crystal	space group	theory	remark	result
Be3TaN3 (10-13) surface	P-6m2	r2SCAN	may be polar	surface formation energy 2.42 J m-2
BaC6	P6_3/mmc	r²SCAN+rVV10	-	K0 152 GPa
BaPbTe2	I41/amd	HSE06	-	computed band gap Eg 2.04 eV
Y5ON4	I4/m	r2SCAN	-	shear elastic modulus 123 GPa; Young's modulus 298 GPa
ZnBeS2	Pmc2_1	r²SCAN, averaged at 300 K, over all directions	-	average effective mass of holes 0.77 m0
Cu2Mg7O9	I4/mmm	r²SCAN+U	the magnetic order is undecided	magnetic moment 0.00 μB/atom
BaCa2N2 (01-13) surface	P-3m1	r2SCAN	-	surface formation energy 0.69 J m-2
Sr2Ta2O7	P2_1/c	r2SCAN	-	magnetic moment 0.00 μB/atom